Calculated properties

| crystal | symmetry | case | theory | electron affinity [eV] |
|---|---|---|---|---|
| cubic Ag2O | Pn-3m | (111) surface, 8.1 Å film | GGA-PBEsol | 4.56 |